Crystal	Space group	Case	Method	Mean atomic volume [Å³ per atom]
CdSiN2	I-42d	-	r²SCAN	11.8
La<sub>3</sub>Au<sub>3</sub>BiSbPH<sub>3</sub>	R3, no. 146	-	PBEsol+D3	19.2
Sr₂OIBr	Ima2	(100) biaxial strain, ε = +0.75%	HSE	31.1
CdInGaSe<sub>2</sub>Te<sub>2</sub>	C2, no. 5	P = 4 GPa	MACE-MPA-0 (machine-learned potential)	29.1